Simulation summary

## Si₂=N• dangling bond with added H near the polar-face Si₃N₄/Al₀.₂₅Ga₀.₇₅N interface, 5.4 Å into amorphous Si₃N₄ from interface 1 (metal-polar Al₀.₂₅Ga₀.₇₅N(0001)/Si₃N₄)
DFT (r2SCAN) results
remark: one site in one model; this method missed its lab check
N-H bond length, charge state 0: 1.009 Å
N-H stretch harmonic vibrational frequency in the 0 charge state: 3557 cm^-1
anharmonic N-H stretch LVM frequency, charge state 0: 3402 cm^-1
harmonic N–deuterium stretch wavenumber, q = 0: 2599 cm^-1
N-D stretch frequency including anharmonicity, defect charge 0: 2516 cm^-1